Calculated properties

r2SCAN+U predicts that ZnUSbO6 (P-31c) has an energy above hull of 13 meV/atom and a density of 7.80 g/cm³.

r2SCAN+rVV10 predicts that NaTl2PSe4 (#121) has an energy above hull of 17 meV/atom, a cohesive energy of 3.08 eV/atom, a density of 5.91 g/cm³ and a formation energy with spin-orbit coupling of -0.516 eV/atom.